Calculated properties

PET-OMat-S (machine-learned potential) predicts that rhombohedral BaTiO3 (space group R3m) (+1% uniaxial strain along [0001]) has an energy difference ΔE with respect to the unstrained lattice of 0.763 meV/atom and a uniaxial normal stress (compression negative) of 1.790 GPa.
SevenNet-0 (machine-learned potential) gives Cd₃MgS₂Se₂ (space group Amm2) ((010) in-plane biaxial strain of +2.4%) an energy difference ΔE with respect to the unstrained lattice of 7.234 meV/atom and a mean in-plane stress σ∥ (positive = tensile) of 1.795 GPa.